Computed values

Formula	Symmetry	Method	Remark	Result
C2/m TaSb2(001) on R-3c Al2O3(01-12)	-	r2SCAN+rVV10	this method failed a lab check: work of separation	work of separation 1.25 J/m2
Cd(0001)/ML MoS2 contact	-	r2SCAN+rVV10 with HSE06 band edges	this method failed a lab check: a barrier's change between two contacts, against spectra	Schottky barrier height for electrons 0.227 eV; Schottky barrier height for holes 1.85 eV
Rb2O(111) covered by La2BiO2(101), fit 2	-	r2SCAN+rVV10	-	shortest distance across the interface 2.18 Å; interfacial dipole shift 1.14 eV
Pd3Ta/a-ZrO2	-	r2SCAN with HSE06 band edges	a learned potential made the glass; doubtful	Schottky barrier height for holes 3.54 eV
P63mc AlN(0001)A on Pnma CaSc2O4(100), fit 2	-	r2SCAN+rVV10 with HSE06 band edges	-	VBO (film relative to the substrate) 0.303 eV; CBO (film relative to the substrate) 0.751 eV
Sr4As2O(001) with a SrTe(100) overlayer	-	r2SCAN+rVV10 with HSE06 band edges	-	VBO (film relative to the substrate) -0.214 eV; CBO (film relative to the substrate) 0.235 eV
Hf2SnO6	P42/mnm	r²SCAN	-	bulk elastic modulus 220 GPa
PtO2(110) covered by ZnF2(110)	-	r2SCAN+rVV10	-	work of separation 2.13 J/m2; shortest distance across the interface 1.96 Å; interfacial dipole shift -0.452 eV
CuAlTe2(001) covered by bcc W(110), fit 2	-	r2SCAN+rVV10	this method failed a lab check: work of separation	work of separation 2.47 J/m2
CdP2(010) covered by AlN(11-20), fit 3	-	r2SCAN+rVV10	-	work of separation 0.695 J/m2; shortest distance across the interface 2.39 Å; interfacial dipole shift -0.147 eV
WRe3CoIr3	P-6m2, #187	r²SCAN	-	formation energy per atom -0.10 eV atom⁻¹
I4/mmm In(101) on Pnma TaVO5(100)	-	r2SCAN+rVV10 with HSE06 band edges	this method failed a lab check: a barrier's change between two metals on one substrate	Schottky barrier height for electrons 0.0129 eV; Schottky barrier height for holes 3.48 eV
AuBr(001) with a K2Te(111) overlayer	-	r2SCAN+rVV10 with HSE06 band edges	-	VBO (film relative to the substrate) 1.03 eV; CBO (film relative to the substrate) 1.31 eV
CaO(100) covered by Ta2Si(101)	-	r2SCAN+rVV10	-	shortest distance across the interface 2.10 Å; interfacial dipole shift 2.85 eV
RbPrSe2(10-14) covered by NaCl(110), fit 3	-	r2SCAN+rVV10	-	work of separation 0.348 J/m2; shortest distance across the interface 2.94 Å; interfacial dipole shift -0.199 eV
Te(10-10) covered by SnSb2Te4(0001)	-	r2SCAN+rVV10	-	work of separation 0.245 J/m2; shortest distance across the interface 3.50 Å; interfacial dipole shift -0.0314 eV